{"formula": "rhombohedral ErBiO3", "sg": "R3c", "case": "(11-23) face", "xc": "r2SCAN meta-GGA", "remark": "perhaps lowered by a distortion", "surface formation energy [J/m²]": 0.99}
{"formula": "orthorhombic Y3AgN", "sg": "Imma", "case": "(101) face", "xc": "r2SCAN meta-GGA", "surface formation energy [J/m²]": 1.16}
{"formula": "triclinic Ca20Ge9Si3O44", "sg": "P1", "case": "(100) face", "xc": "r2SCAN meta-GGA", "surface formation energy [J/m²]": 0.88}
{"formula": "rhombohedral SrSn3Se4", "sg": "R-3m", "case": "(01-18) face", "xc": "r2SCAN meta-GGA", "surface formation energy [J/m²]": 0.11}
{"formula": "monoclinic Cu2ZnSiSe2S2", "sg": "Pc", "case": "(101) face", "xc": "r2SCAN meta-GGA", "surface formation energy [J/m²]": 0.48}
{"formula": "trigonal Ga4V2O9", "sg": "P-3c1", "case": "(10-12) face", "xc": "r2SCAN+U", "surface formation energy [J/m²]": 1.47}
{"formula": "Cu3Se2", "sg": "P-421m", "case": "(101) surface", "xc": "r2SCAN meta-GGA", "surface formation energy [J/m²]": 0.43}
{"formula": "tetragonal CuGaGeTe4", "sg": "I-4", "case": "(101) face", "xc": "r2SCAN+rVV10", "surface formation energy [J/m²]": 0.54}
{"formula": "rhombohedral CO2 (carbon dioxide)", "sg": "R-3c", "case": "(11-23) face", "xc": "r2SCAN meta-GGA", "surface formation energy [J/m²]": 0.05}
{"formula": "monoclinic Tl2MnCl4", "sg": "P2_1/m", "case": "(11-2) face", "xc": "r2SCAN+rVV10", "surface formation energy [J/m²]": 0.20}
{"formula": "Th2Ge", "sg": "I4/mcm", "case": "(112) surface", "xc": "r2SCAN meta-GGA", "surface formation energy [J/m²]": 1.34}
{"formula": "YIn3Al8Sb12", "sg": "P1", "case": "(100) surface", "xc": "r2SCAN meta-GGA", "surface formation energy [J/m²]": 0.63}